Relaxed structures from a DFT study of the reaction SbH2* → SbH* + H* (decomposition of an adsorbed fragment; the group's H moves to a surface Si atom that is three or more bonds from its site, and its Sb atom bonds to a surface Ge atom that is two bonds from its site) at the two atoms of one dimer (Si-SbH2 and Si-H) on otherwise clean Si0.5Ge0.5(001)-2×1, strained to the lattice of Si (−2.0%)

They can include metastable forms and reference structures, such as a clean host or a free molecule. Learned potentials proposed many of the starting structures, and made any amorphous part.

A slab (Ge55H35SbSi57), relaxed in r2SCAN+rVV10 with the first 64 atoms held:
148
Lattice="15.3748 0 0 0 15.3748 0 0 0 25" pbc="T T F"
H 1.922 0.803 6.033
H 5.766 0.766 6
H 9.609 0.803 6.033
H 13.453 0.766 6
H 1.922 3.04 6.033
H 9.609 3.04 6.033
H 5.766 3.078 6
H 13.453 3.078 6
H 1.922 4.647 6.033
H 5.766 4.647 6.033
H 9.609 4.61 6
H 13.453 4.61 6
H 1.922 6.884 6.033
H 5.766 6.884 6.033
H 9.609 6.921 6
H 13.453 6.921 6
H 1.922 8.453 6
H 5.766 8.453 6
H 9.609 8.453 6
H 13.453 8.491 6.033
H 13.453 10.728 6.033
H 1.922 10.765 6
H 5.766 10.765 6
H 9.609 10.765 6
H 1.922 12.335 6.033
H 5.766 12.335 6.033
H 9.609 12.297 6
H 13.453 12.335 6.033
H 1.922 14.571 6.033
H 5.766 14.571 6.033
H 9.609 14.609 6
H 13.453 14.571 6.033
Si 1.922 1.922 7.018
Ge 5.766 1.922 7.018
Si 9.609 1.922 7.018
Ge 13.453 1.922 7.018
Si 1.922 5.766 7.018
Si 5.766 5.766 7.018
Ge 9.609 5.766 7.018
Ge 13.453 5.766 7.018
Ge 1.922 9.609 7.018
Ge 5.766 9.609 7.018
Ge 9.609 9.609 7.018
Si 13.453 9.609 7.018
Si 1.922 13.453 7.018
Si 5.766 13.453 7.018
Ge 9.609 13.453 7.018
Si 13.453 13.453 7.018
Si 0 1.922 8.424
Ge 3.844 1.922 8.424
Si 7.687 1.922 8.424
Ge 11.531 1.922 8.424
Ge 0 5.766 8.424
Si 3.844 5.766 8.424
Ge 7.687 5.766 8.424
Ge 11.531 5.766 8.424
Ge 0 9.609 8.424
Si 3.844 9.609 8.424
Si 7.687 9.609 8.424
Si 11.531 9.609 8.424
Ge 0 13.453 8.424
Ge 3.844 13.453 8.424
Si 7.687 13.453 8.424
Si 11.531 13.453 8.424
Si 7.673 -0.001 9.806
Si 15.313 0.024 9.812
Ge 7.662 3.819 9.834
Ge 15.319 3.817 9.844
Si 3.888 3.871 9.789
Si 11.583 3.851 9.84
Ge 3.823 7.684 9.809
Ge 7.669 7.708 9.844
Ge 11.564 7.7 9.831
Si 15.355 7.687 9.819
Ge 3.882 11.508 9.83
Si 7.705 11.533 9.769
Si 11.584 11.545 9.762
Si 15.372 11.534 9.818
Ge 11.522 15.341 9.883
Ge 3.833 15.368 9.876
Si 9.652 11.572 11.044
Si 1.844 0.02 11.146
Ge 1.968 3.811 11.14
Si 1.874 7.718 11.144
Si 9.623 7.705 11.149
Si 1.916 11.509 11.119
Ge 9.636 3.829 11.19
Si 9.537 15.321 11.221
Ge 5.743 3.848 11.322
Si 13.428 3.836 11.315
Ge 5.727 7.709 11.315
Ge 13.492 7.725 11.311
Ge 5.835 11.537 11.284
Ge 13.477 11.547 11.276
Ge 5.789 15.336 11.327
Si 13.46 15.363 11.299
Si 9.725 9.66 12.327
Si 1.917 1.891 12.516
Si 9.595 1.892 12.54
Ge 1.907 5.784 12.531
Si 1.928 9.628 12.475
Ge 1.897 13.442 12.5
Si 9.543 13.377 12.541
Ge 9.612 5.803 12.588
Si 13.46 1.911 12.668
Si 13.487 9.64 12.743
Si 13.468 13.475 12.728
Ge 5.687 1.905 12.79
Ge 5.73 5.79 12.81
Ge 13.488 5.762 12.779
Ge 5.773 9.627 12.783
Ge 5.812 13.415 12.856
Si 7.947 9.677 13.758
Ge 0.045 1.872 14.038
Ge 11.496 1.933 14.033
Si 0.109 9.56 13.988
Si 3.71 9.705 14.039
Ge 11.447 9.717 13.984
Ge 11.454 13.225 14.03
Ge 7.735 1.758 14.108
Si 3.673 1.986 14.077
Si 0.09 5.93 14.127
Si 3.741 13.262 14.079
Si 0.034 13.575 14.074
Ge 3.741 5.639 14.213
Ge 11.468 5.83 14.152
Ge 7.715 5.962 14.224
Si 7.835 13.364 14.183
Si 0.95 3.905 14.84
Si 2.806 7.71 14.816
Si 0.948 11.575 14.782
Ge 2.857 15.295 14.884
Ge 10.518 15.27 14.875
Ge 8.481 3.838 15.083
Si 10.902 3.841 15.313
Si 10.834 7.821 15.291
Si 8.449 8.004 15.299
Si 8.502 11.352 15.273
Si 0.579 7.788 15.518
Si 8.237 15.264 15.564
Ge 0.478 0.002 15.689
Ge 3.208 3.74 15.744
Ge 3.222 11.481 15.666
Ge 10.978 11.451 15.729
H 5.98 9.637 16.346
H 11.319 3.762 16.741
H 11.391 7.893 16.673
Sb 7.502 9.694 17.157

A slab (Ge55H35SbSi57), relaxed in r2SCAN+rVV10 with the first 64 atoms held:
148
Lattice="15.3748 0 0 0 15.3748 0 0 0 25" pbc="T T F"
H 1.922 0.803 6.033
H 5.766 0.766 6
H 9.609 0.803 6.033
H 13.453 0.766 6
H 1.922 3.04 6.033
H 9.609 3.04 6.033
H 5.766 3.078 6
H 13.453 3.078 6
H 1.922 4.647 6.033
H 5.766 4.647 6.033
H 9.609 4.61 6
H 13.453 4.61 6
H 1.922 6.884 6.033
H 5.766 6.884 6.033
H 9.609 6.922 6
H 13.453 6.922 6
H 1.922 8.453 6
H 5.766 8.453 6
H 9.609 8.453 6
H 13.453 8.491 6.033
H 13.453 10.728 6.033
H 1.922 10.765 6
H 5.766 10.765 6
H 9.609 10.765 6
H 1.922 12.335 6.033
H 5.766 12.335 6.033
H 9.609 12.297 6
H 13.453 12.335 6.033
H 1.922 14.571 6.033
H 5.766 14.571 6.033
H 9.609 14.609 6
H 13.453 14.571 6.033
Si 1.922 1.922 7.018
Ge 5.766 1.922 7.018
Si 9.609 1.922 7.018
Ge 13.453 1.922 7.018
Si 1.922 5.766 7.018
Si 5.766 5.766 7.018
Ge 9.609 5.766 7.018
Ge 13.453 5.766 7.018
Ge 1.922 9.609 7.018
Ge 5.766 9.609 7.018
Ge 9.609 9.609 7.018
Si 13.453 9.609 7.018
Si 1.922 13.453 7.018
Si 5.766 13.453 7.018
Ge 9.609 13.453 7.018
Si 13.453 13.453 7.018
Si 0 1.922 8.424
Ge 3.844 1.922 8.424
Si 7.687 1.922 8.424
Ge 11.531 1.922 8.424
Ge 0 5.766 8.424
Si 3.844 5.766 8.424
Ge 7.687 5.766 8.424
Ge 11.531 5.766 8.424
Ge 0 9.609 8.424
Si 3.844 9.609 8.424
Si 7.687 9.609 8.424
Si 11.531 9.609 8.424
Ge 0 13.453 8.424
Ge 3.844 13.453 8.424
Si 7.687 13.453 8.424
Si 11.531 13.453 8.424
Si 7.668 0.003 9.802
Si 15.312 0.029 9.816
Ge 7.67 3.814 9.827
Si 11.624 3.832 9.807
Ge 15.34 3.814 9.844
Si 3.889 3.86 9.778
Ge 3.823 7.695 9.81
Ge 7.664 7.716 9.84
Ge 11.565 7.735 9.826
Si 15.353 7.689 9.822
Ge 3.88 11.5 9.843
Si 7.699 11.525 9.782
Si 11.538 11.524 9.798
Si 15.354 11.532 9.822
Ge 3.837 0.001 9.881
Ge 11.524 15.35 9.879
Si 1.844 0.025 11.147
Ge 1.985 3.813 11.148
Ge 9.687 3.764 11.112
Si 1.874 7.713 11.145
Si 9.622 7.763 11.134
Si 1.9 11.51 11.118
Si 9.602 11.506 11.133
Si 9.538 0.002 11.204
Si 13.456 0.004 11.304
Ge 5.734 3.817 11.297
Si 13.45 3.824 11.301
Ge 5.726 7.714 11.318
Ge 13.487 7.726 11.316
Ge 5.842 11.516 11.312
Ge 13.452 11.539 11.29
Ge 5.794 15.372 11.337
Ge 9.758 5.786 12.355
Si 1.913 1.892 12.523
Ge 1.948 5.787 12.544
Si 1.894 9.627 12.467
Si 9.589 9.615 12.542
Ge 1.899 13.445 12.496
Si 9.577 13.418 12.48
Si 9.535 1.914 12.579
Si 13.435 1.922 12.688
Ge 5.741 5.763 12.739
Si 13.482 13.483 12.72
Ge 5.73 1.923 12.846
Ge 13.529 5.745 12.752
Ge 5.758 9.609 12.845
Si 13.458 9.634 12.769
Ge 5.786 13.431 12.825
Ge 7.895 5.774 13.797
Ge 0.035 1.866 14.045
Ge 11.452 1.994 14.047
Si 0.091 9.542 14.004
Si 3.664 9.7 14.03
Ge 11.456 13.312 14.009
Si 3.678 1.991 14.078
Ge 11.484 5.79 14.053
Si 0.114 5.912 14.118
Ge 11.424 9.66 14.069
Si 3.734 13.271 14.084
Si 7.833 13.516 14.091
Si 0.039 13.568 14.075
Ge 7.769 1.885 14.229
Ge 3.801 5.633 14.23
Si 7.79 9.522 14.157
Si 0.962 3.89 14.847
Si 2.81 7.687 14.816
Si 0.94 11.561 14.782
Si 8.746 11.526 14.881
Ge 2.847 15.307 14.888
Ge 10.496 15.333 14.898
Si 10.826 3.905 15.322
Si 8.452 7.53 15.306
Si 10.836 7.699 15.291
Ge 8.393 4.017 15.399
Si 0.582 7.763 15.523
Si 8.229 15.306 15.623
Ge 3.211 11.479 15.664
Ge 11.03 11.52 15.701
Ge 0.466 15.37 15.693
Ge 3.22 3.736 15.75
H 11.441 3.877 16.68
H 11.376 7.689 16.682
Sb 7.463 5.893 17.178
H 8.852 5.925 18.189

A slab (Ge55H35SbSi57), relaxed in r2SCAN+rVV10 with the first 64 atoms held:
148
Lattice="15.3748 0 0 0 15.3748 0 0 0 25" pbc="T T F"
H 1.922 0.803 6.033
H 5.766 0.766 6
H 9.609 0.803 6.033
H 13.453 0.766 6
H 1.922 3.04 6.033
H 9.609 3.04 6.033
H 5.766 3.078 6
H 13.453 3.078 6
H 1.922 4.647 6.033
H 5.766 4.647 6.033
H 9.609 4.61 6
H 13.453 4.61 6
H 1.922 6.884 6.033
H 5.766 6.884 6.033
H 9.609 6.922 6
H 13.453 6.922 6
H 1.922 8.453 6
H 5.766 8.453 6
H 9.609 8.453 6
H 13.453 8.491 6.033
H 13.453 10.728 6.033
H 1.922 10.765 6
H 5.766 10.765 6
H 9.609 10.765 6
H 1.922 12.335 6.033
H 5.766 12.335 6.033
H 9.609 12.297 6
H 13.453 12.335 6.033
H 1.922 14.571 6.033
H 5.766 14.571 6.033
H 9.609 14.609 6
H 13.453 14.571 6.033
Si 1.922 1.922 7.018
Ge 5.766 1.922 7.018
Si 9.609 1.922 7.018
Ge 13.453 1.922 7.018
Si 1.922 5.766 7.018
Si 5.766 5.766 7.018
Ge 9.609 5.766 7.018
Ge 13.453 5.766 7.018
Ge 1.922 9.609 7.018
Ge 5.766 9.609 7.018
Ge 9.609 9.609 7.018
Si 13.453 9.609 7.018
Si 1.922 13.453 7.018
Si 5.766 13.453 7.018
Ge 9.609 13.453 7.018
Si 13.453 13.453 7.018
Si 0 1.922 8.424
Ge 3.844 1.922 8.424
Si 7.687 1.922 8.424
Ge 11.531 1.922 8.424
Ge 0 5.766 8.424
Si 3.844 5.766 8.424
Ge 7.687 5.766 8.424
Ge 11.531 5.766 8.424
Ge 0 9.609 8.424
Si 3.844 9.609 8.424
Si 7.687 9.609 8.424
Si 11.531 9.609 8.424
Ge 0 13.453 8.424
Ge 3.844 13.453 8.424
Si 7.687 13.453 8.424
Si 11.531 13.453 8.424
Si 7.668 0.003 9.802
Si 15.313 0.029 9.816
Ge 7.669 3.813 9.827
Si 11.624 3.831 9.806
Ge 15.34 3.814 9.844
Si 3.889 3.861 9.779
Ge 3.824 7.694 9.811
Ge 7.663 7.717 9.84
Ge 11.565 7.735 9.825
Si 15.353 7.689 9.822
Ge 3.879 11.5 9.843
Si 7.698 11.525 9.782
Si 11.539 11.524 9.798
Si 15.354 11.532 9.822
Ge 3.837 0.001 9.881
Ge 11.525 15.35 9.878
Si 1.845 0.025 11.147
Ge 1.985 3.814 11.149
Ge 9.687 3.764 11.11
Si 1.873 7.713 11.145
Si 9.622 7.763 11.133
Si 1.9 11.51 11.118
Si 9.602 11.507 11.132
Si 9.538 0.001 11.203
Si 13.456 0.004 11.304
Ge 5.734 3.819 11.3
Si 13.45 3.824 11.3
Ge 5.727 7.711 11.321
Ge 13.487 7.725 11.315
Ge 5.841 11.516 11.312
Ge 13.452 11.539 11.29
Ge 5.793 15.372 11.337
Ge 9.754 5.785 12.35
Si 1.913 1.893 12.523
Ge 1.948 5.788 12.548
Si 1.893 9.627 12.466
Si 9.589 9.615 12.54
Ge 1.899 13.445 12.496
Si 9.578 13.419 12.479
Si 9.536 1.914 12.577
Si 13.435 1.923 12.687
Ge 5.742 5.762 12.746
Si 13.483 13.483 12.719
Ge 5.729 1.923 12.847
Ge 13.527 5.746 12.752
Ge 5.757 9.608 12.845
Si 13.458 9.633 12.769
Ge 5.786 13.431 12.825
Ge 7.897 5.772 13.801
Ge 0.035 1.867 14.043
Ge 11.452 1.995 14.045
Ge 11.48 5.789 14.047
Si 0.09 9.542 14.004
Si 3.662 9.698 14.03
Ge 11.457 13.313 14.008
Si 3.677 1.99 14.078
Si 0.111 5.914 14.119
Ge 11.424 9.66 14.069
Si 3.734 13.27 14.086
Si 7.834 13.516 14.089
Si 0.039 13.569 14.075
Ge 7.769 1.879 14.229
Ge 3.802 5.632 14.235
Si 7.79 9.527 14.156
Si 0.958 3.892 14.847
Si 2.807 7.685 14.815
Si 0.939 11.561 14.781
Si 8.75 11.528 14.881
Ge 2.846 15.305 14.889
Ge 10.498 15.334 14.898
Si 10.821 3.905 15.318
Si 8.447 7.532 15.298
Si 10.83 7.698 15.286
Ge 8.39 4.016 15.395
Si 0.58 7.764 15.524
Si 8.23 15.304 15.623
Ge 3.21 11.477 15.664
Ge 11.033 11.52 15.701
Ge 0.465 15.371 15.693
Ge 3.216 3.734 15.751
H 6.054 5.885 16.587
H 11.446 3.877 16.672
H 11.375 7.688 16.676
Sb 7.634 5.898 17.275

A slab (Ge55H35SbSi57), relaxed in r2SCAN+rVV10 with the first 64 atoms held:
148
Lattice="15.3748 0 0 0 15.3748 0 0 0 25" pbc="T T F"
H 1.922 0.803 6.033
H 5.766 0.766 6
H 9.609 0.803 6.033
H 13.453 0.766 6
H 1.922 3.04 6.033
H 9.609 3.04 6.033
H 5.766 3.078 6
H 13.453 3.078 6
H 1.922 4.647 6.033
H 5.766 4.647 6.033
H 9.609 4.61 6
H 13.453 4.61 6
H 1.922 6.884 6.033
H 5.766 6.884 6.033
H 9.609 6.922 6
H 13.453 6.922 6
H 1.922 8.453 6
H 5.766 8.453 6
H 9.609 8.453 6
H 13.453 8.491 6.033
H 13.453 10.728 6.033
H 1.922 10.765 6
H 5.766 10.765 6
H 9.609 10.765 6
H 1.922 12.335 6.033
H 5.766 12.335 6.033
H 9.609 12.297 6
H 13.453 12.335 6.033
H 1.922 14.571 6.033
H 5.766 14.571 6.033
H 9.609 14.609 6
H 13.453 14.571 6.033
Si 1.922 1.922 7.018
Ge 5.766 1.922 7.018
Si 9.609 1.922 7.018
Ge 13.453 1.922 7.018
Si 1.922 5.766 7.018
Si 5.766 5.766 7.018
Ge 9.609 5.766 7.018
Ge 13.453 5.766 7.018
Ge 1.922 9.609 7.018
Ge 5.766 9.609 7.018
Ge 9.609 9.609 7.018
Si 13.453 9.609 7.018
Si 1.922 13.453 7.018
Si 5.766 13.453 7.018
Ge 9.609 13.453 7.018
Si 13.453 13.453 7.018
Si 0 1.922 8.424
Ge 3.844 1.922 8.424
Si 7.687 1.922 8.424
Ge 11.531 1.922 8.424
Ge 0 5.766 8.424
Si 3.844 5.766 8.424
Ge 7.687 5.766 8.424
Ge 11.531 5.766 8.424
Ge 0 9.609 8.424
Si 3.844 9.609 8.424
Si 7.687 9.609 8.424
Si 11.531 9.609 8.424
Ge 0 13.453 8.424
Ge 3.844 13.453 8.424
Si 7.687 13.453 8.424
Si 11.531 13.453 8.424
Si 15.313 0.029 9.816
Ge 7.674 3.818 9.842
Ge 15.317 3.817 9.85
Si 3.893 3.871 9.795
Si 11.581 3.853 9.848
Ge 3.826 7.683 9.813
Ge 7.66 7.711 9.838
Ge 11.562 7.704 9.827
Si 15.354 7.683 9.822
Si 0.001 11.534 9.815
Ge 3.88 11.509 9.83
Si 7.698 11.531 9.766
Si 11.578 11.544 9.76
Si 7.666 15.373 9.799
Ge 11.527 15.339 9.874
Ge 3.836 15.37 9.88
Si 9.644 11.563 11.042
Si 1.844 0.027 11.148
Ge 1.97 3.813 11.143
Si 1.874 7.715 11.145
Si 9.616 7.688 11.13
Si 1.915 11.51 11.121
Ge 9.644 3.827 11.212
Si 9.54 15.332 11.191
Si 13.456 0.012 11.302
Ge 5.752 3.845 11.331
Si 13.426 3.838 11.326
Ge 5.73 7.689 11.325
Ge 13.487 7.7 11.315
Ge 5.833 11.54 11.286
Ge 13.474 11.55 11.266
Ge 5.792 15.356 11.335
Si 9.702 9.642 12.314
Si 1.915 1.895 12.523
Si 9.582 1.864 12.541
Ge 1.905 5.785 12.538
Si 1.932 9.627 12.472
Ge 1.897 13.446 12.497
Si 9.523 13.387 12.5
Ge 9.605 5.824 12.594
Si 13.427 1.923 12.699
Si 13.525 9.636 12.714
Si 13.494 13.483 12.705
Ge 5.712 1.916 12.822
Ge 5.754 5.776 12.835
Ge 13.455 5.752 12.814
Ge 5.759 9.621 12.773
Ge 5.802 13.427 12.849
Si 7.928 9.644 13.758
Ge 11.474 9.59 13.921
Ge 0.035 1.878 14.039
Si 0.122 9.553 13.995
Si 3.707 9.702 14.042
Ge 11.445 13.408 13.953
Ge 7.776 1.779 14.138
Si 3.676 1.995 14.085
Ge 11.457 2.069 14.082
Si 0.082 5.926 14.128
Si 3.737 13.275 14.079
Si 0.039 13.579 14.079
Ge 3.746 5.634 14.218
Ge 11.423 5.741 14.197
Si 7.829 13.439 14.167
Ge 7.743 5.914 14.266
Si 2.806 7.703 14.818
Si 0.953 11.576 14.779
Ge 10.495 0.022 14.916
Si 0.946 3.905 14.85
Ge 2.846 15.307 14.887
Ge 8.748 3.833 15.028
Si 8.367 11.377 15.244
Si 10.836 7.771 15.304
Si 8.452 7.99 15.309
Ge 10.797 11.478 15.275
Si 0.58 7.78 15.525
Si 8.22 15.281 15.629
Ge 0.466 0.01 15.692
Si 11.048 3.853 15.664
Ge 3.225 11.487 15.664
Ge 3.203 3.743 15.755
H 6.015 9.649 16.483
H 11.399 7.924 16.677
H 11.426 11.481 16.676
Sb 7.586 9.699 17.195

A slab (Ge55H35SbSi57), relaxed in r2SCAN+rVV10 with the first 64 atoms held:
148
Lattice="15.3748 0 0 0 15.3748 0 0 0 25" pbc="T T F"
H 1.922 0.803 6.033
H 5.766 0.766 6
H 9.609 0.803 6.033
H 13.453 0.766 6
H 1.922 3.04 6.033
H 9.609 3.04 6.033
H 5.766 3.078 6
H 13.453 3.078 6
H 1.922 4.647 6.033
H 5.766 4.647 6.033
H 9.609 4.61 6
H 13.453 4.61 6
H 1.922 6.884 6.033
H 5.766 6.884 6.033
H 9.609 6.922 6
H 13.453 6.922 6
H 1.922 8.453 6
H 5.766 8.453 6
H 9.609 8.453 6
H 13.453 8.491 6.033
H 13.453 10.728 6.033
H 1.922 10.765 6
H 5.766 10.765 6
H 9.609 10.765 6
H 1.922 12.335 6.033
H 5.766 12.335 6.033
H 9.609 12.297 6
H 13.453 12.335 6.033
H 1.922 14.571 6.033
H 5.766 14.571 6.033
H 9.609 14.609 6
H 13.453 14.571 6.033
Si 1.922 1.922 7.018
Ge 5.766 1.922 7.018
Si 9.609 1.922 7.018
Ge 13.453 1.922 7.018
Si 1.922 5.766 7.018
Si 5.766 5.766 7.018
Ge 9.609 5.766 7.018
Ge 13.453 5.766 7.018
Ge 1.922 9.609 7.018
Ge 5.766 9.609 7.018
Ge 9.609 9.609 7.018
Si 13.453 9.609 7.018
Si 1.922 13.453 7.018
Si 5.766 13.453 7.018
Ge 9.609 13.453 7.018
Si 13.453 13.453 7.018
Si 0 1.922 8.424
Ge 3.844 1.922 8.424
Si 7.687 1.922 8.424
Ge 11.531 1.922 8.424
Ge 0 5.766 8.424
Si 3.844 5.766 8.424
Ge 7.687 5.766 8.424
Ge 11.531 5.766 8.424
Ge 0 9.609 8.424
Si 3.844 9.609 8.424
Si 7.687 9.609 8.424
Si 11.531 9.609 8.424
Ge 0 13.453 8.424
Ge 3.844 13.453 8.424
Si 7.687 13.453 8.424
Si 11.531 13.453 8.424
Si 15.314 0.029 9.815
Ge 7.674 3.818 9.843
Si 3.894 3.871 9.795
Si 11.581 3.852 9.848
Ge 3.825 7.683 9.812
Ge 7.661 7.711 9.838
Ge 11.561 7.704 9.827
Si 15.354 7.683 9.822
Si 0 11.534 9.815
Ge 3.879 11.509 9.829
Si 7.699 11.531 9.766
Si 11.577 11.544 9.76
Si 7.667 15.373 9.799
Ge 15.317 3.817 9.85
Ge 11.528 15.338 9.874
Ge 3.837 15.371 9.88
Si 9.644 11.563 11.044
Si 1.845 0.028 11.147
Ge 1.971 3.814 11.143
Si 1.874 7.715 11.145
Si 9.616 7.688 11.132
Si 1.914 11.512 11.121
Ge 9.645 3.827 11.213
Si 9.54 15.332 11.192
Si 13.457 0.012 11.302
Ge 5.752 3.846 11.332
Si 13.427 3.837 11.325
Ge 5.729 7.685 11.323
Ge 13.487 7.699 11.315
Ge 5.832 11.543 11.284
Ge 13.474 11.551 11.266
Ge 5.793 15.356 11.336
Si 9.705 9.642 12.317
Si 1.915 1.896 12.523
Si 9.582 1.864 12.541
Ge 1.906 5.786 12.537
Si 1.93 9.628 12.47
Ge 1.898 13.448 12.496
Si 9.524 13.387 12.502
Ge 9.605 5.824 12.596
Si 13.426 1.923 12.699
Si 13.527 9.636 12.713
Si 13.496 13.483 12.705
Ge 5.713 1.916 12.823
Ge 5.756 5.776 12.837
Ge 13.456 5.751 12.813
Ge 5.756 9.62 12.765
Ge 5.803 13.427 12.849
Si 7.924 9.644 13.753
Ge 11.477 9.589 13.924
Ge 0.035 1.875 14.04
Si 0.122 9.551 13.995
Si 3.704 9.701 14.037
Ge 11.448 13.409 13.954
Ge 7.776 1.78 14.139
Si 3.676 1.994 14.084
Ge 11.457 2.069 14.082
Si 0.083 5.922 14.127
Si 3.737 13.274 14.078
Si 0.041 13.577 14.079
Ge 3.747 5.632 14.218
Ge 11.425 5.739 14.197
Si 7.83 13.434 14.168
Ge 7.744 5.92 14.267
Si 2.808 7.701 14.819
Si 0.956 11.573 14.779
Ge 10.495 0.022 14.915
Si 0.947 3.901 14.85
Ge 2.846 15.306 14.887
Ge 8.746 3.836 15.028
Si 8.376 11.376 15.247
Si 10.844 7.769 15.305
Si 8.46 7.993 15.313
Ge 10.804 11.478 15.277
Si 0.581 7.777 15.522
Si 8.22 15.28 15.629
Ge 0.466 0.007 15.692
Si 11.047 3.852 15.665
Ge 3.228 11.485 15.663
Ge 3.204 3.741 15.754
H 11.398 7.923 16.682
H 11.422 11.479 16.682
Sb 7.411 9.693 17.085
H 8.757 9.73 18.152

A slab (Ge55H37SbSi57), relaxed in r2SCAN+rVV10 with the first 64 atoms held:
150
Lattice="15.3748 0 0 0 15.3748 0 0 0 25" pbc="T T F"
H 1.922 0.803 6.033
H 5.766 0.766 6
H 9.609 0.803 6.033
H 13.453 0.766 6
H 1.922 3.04 6.033
H 9.609 3.04 6.033
H 5.766 3.078 6
H 13.453 3.078 6
H 1.922 4.647 6.033
H 5.766 4.647 6.033
H 9.609 4.61 6
H 13.453 4.61 6
H 1.922 6.884 6.033
H 5.766 6.884 6.033
H 9.609 6.921 6
H 13.453 6.921 6
H 1.922 8.453 6
H 5.766 8.453 6
H 9.609 8.453 6
H 13.453 8.491 6.033
H 13.453 10.728 6.033
H 1.922 10.765 6
H 5.766 10.765 6
H 9.609 10.765 6
H 1.922 12.335 6.033
H 5.766 12.335 6.033
H 9.609 12.297 6
H 13.453 12.335 6.033
H 1.922 14.571 6.033
H 5.766 14.571 6.033
H 9.609 14.609 6
H 13.453 14.571 6.033
Si 1.922 1.922 7.018
Ge 5.766 1.922 7.018
Si 9.609 1.922 7.018
Ge 13.453 1.922 7.018
Si 1.922 5.766 7.018
Si 5.766 5.766 7.018
Ge 9.609 5.766 7.018
Ge 13.453 5.766 7.018
Ge 1.922 9.609 7.018
Ge 5.766 9.609 7.018
Ge 9.609 9.609 7.018
Si 13.453 9.609 7.018
Si 1.922 13.453 7.018
Si 5.766 13.453 7.018
Ge 9.609 13.453 7.018
Si 13.453 13.453 7.018
Si 0 1.922 8.424
Ge 3.844 1.922 8.424
Si 7.687 1.922 8.424
Ge 11.531 1.922 8.424
Ge 0 5.766 8.424
Si 3.844 5.766 8.424
Ge 7.687 5.766 8.424
Ge 11.531 5.766 8.424
Ge 0 9.609 8.424
Si 3.844 9.609 8.424
Si 7.687 9.609 8.424
Si 11.531 9.609 8.424
Ge 0 13.453 8.424
Ge 3.844 13.453 8.424
Si 7.687 13.453 8.424
Si 11.531 13.453 8.424
Si 15.316 0.027 9.813
Ge 7.663 3.819 9.838
Ge 15.318 3.816 9.849
Si 3.892 3.87 9.794
Si 11.574 3.853 9.843
Ge 3.832 7.682 9.812
Ge 7.67 7.709 9.843
Ge 11.564 7.704 9.825
Si 15.36 7.684 9.819
Si -0.001 11.535 9.817
Ge 3.88 11.509 9.829
Si 7.699 11.531 9.767
Si 11.576 11.544 9.76
Si 7.668 15.373 9.801
Ge 11.524 15.338 9.875
Ge 3.839 15.37 9.88
Si 9.645 11.566 11.046
Si 1.846 0.027 11.146
Ge 1.97 3.814 11.144
Si 1.879 7.715 11.142
Si 9.629 7.685 11.141
Si 1.914 11.51 11.121
Ge 9.635 3.838 11.198
Si 9.541 15.341 11.2
Si 13.458 0.004 11.294
Ge 5.743 3.844 11.333
Si 13.42 3.835 11.316
Ge 5.735 7.681 11.326
Ge 13.492 7.706 11.306
Ge 5.832 11.539 11.285
Ge 13.47 11.55 11.269
Ge 5.794 15.358 11.338
Si 9.699 9.645 12.318
Si 1.912 1.894 12.522
Si 9.55 1.887 12.525
Ge 1.906 5.787 12.537
Si 1.93 9.626 12.47
Ge 1.896 13.446 12.497
Si 9.524 13.391 12.51
Ge 9.578 5.823 12.593
Si 13.434 1.916 12.681
Si 13.523 9.634 12.717
Si 13.492 13.483 12.71
Ge 5.719 1.913 12.827
Ge 5.759 5.774 12.84
Ge 13.47 5.754 12.791
Ge 5.758 9.618 12.767
Ge 5.801 13.425 12.848
Si 7.922 9.635 13.76
Ge 11.47 9.59 13.924
Ge 0.031 1.874 14.039
Ge 11.443 1.982 14.02
Si 0.121 9.551 13.993
Si 3.705 9.696 14.037
Ge 11.447 13.397 13.972
Ge 7.789 1.839 14.131
Si 3.677 1.99 14.079
Ge 11.435 5.8 14.149
Si 0.083 5.926 14.126
Si 3.736 13.27 14.08
Si 0.039 13.578 14.08
Ge 3.749 5.629 14.217
Ge 7.763 5.861 14.246
Si 7.825 13.429 14.174
Si 0.942 3.902 14.845
Si 2.807 7.696 14.818
Si 0.953 11.573 14.778
Ge 2.845 15.304 14.884
Ge 10.443 15.36 14.928
Si 8.363 11.365 15.249
Si 10.804 7.78 15.303
Si 8.416 7.959 15.299
Ge 10.793 11.467 15.283
Ge 8.401 3.821 15.426
Si 10.829 3.85 15.354
Si 0.579 7.779 15.524
Si 8.174 15.304 15.603
Ge 0.465 0.007 15.692
Ge 3.197 3.737 15.749
Ge 3.224 11.479 15.661
H 6.013 9.644 16.479
H 11.445 3.76 16.709
H 11.384 7.909 16.672
H 11.421 11.468 16.685
H 7.892 3.768 16.874
Sb 7.582 9.681 17.192
